DFT results

vdW-DF-cx run on ScAlN2 (11-20) surface (space group R3m), 8.1 Å slab finished: calculated electronic band gap = 2.0 eV
DFT (PBEsol) run on GeSiN2O (space group P1) (remark: doubtful: it relaxed to a cell whose proportions differ from the given one's by over 8%) finished: calculated largest spacing between adjacent energy levels near the Fermi level = 3.829 eV, calculated energy of the lowest unoccupied state relative to the highest occupied state = 3.829 eV
DFT (PBEsol) run on Cs2Ag4Cl4IBr (space group Pm) finished: average electronic part of the relative permittivity = 3.562, directionally averaged long-wavelength refractive index = 1.887
DFT (PBE) run on W2S3Se (space group Cm), two-dimensional crystal, 1 monolayer finished: calculated electronic band gap = 1.9 eV
DFT (PBE) run on TaCu (10-10) surface (space group R-3m), 4.8 Å slab (remark: doubtful: it includes the strain energy of another functional's geometry) finished: surface formation energy = 1.9 J/m^2
DFT-LDA run on SiGe (space group P1), neutral Ge monovacancy (site 6 of 6), 24-site supercell finished: calculated energy of the lowest unoccupied state relative to the highest occupied state = 0.000 eV
DFT (PBE) run on LuNi4P2 (001) surface (space group P4_2/mnm), 5.3 Å slab finished: electronic DOS in a window of about ±0.2 eV centered on the Fermi energy = 0.955 states/eV per atom
PBE+D3(BJ) run on Al3BP4 (010) surface (space group Cm), 9.3 Å slab (remark: doubtful: it includes the strain energy of another functional's geometry) finished: surface formation energy = 0.9 J/m^2